Simulation summary

regular Si-Si bond with added H and OH near the interface of nitrided SiO2 on Si(001), Si side of interface 1, d = 1.2 Å by TASK (remark: one site in one model; one charge is only metastable; a lower structure may be missing; includes a wider rearrangement of the stack; the same calculation in HSE06 missed its lab check) => transition level above valence band of Si (+2/0) -1.12 eV, transition level above valence band of Si (+1/0) -3.10 eV
interstitial O near the interfaces of the Si(001)/SiO₂/HfO₂ stack, 0.6 Å on the Si side of interface 1, the top Si(001) face under SiO₂, coordinated by 2 Si at charge 0 and by 2 Si at charge -2 by TASK (remark: one site in one model; one charge is only metastable; not converged with the cell's size; the same calculation in HSE06 missed its lab check) => transition level above valence band of Si (0/-1) 4.53 eV, transition level above valence band of Si (0/-2) 2.46 eV